rhombohedral UB2C in R-3m was studied in HSE06 (remark: doubtful), where its formation energy equals -0.61 eV per atom.
rhombohedral Y5N in R-3m was studied in SevenNet-l3i5 (machine-learned potential), where its formation energy equals -0.51 eV per atom.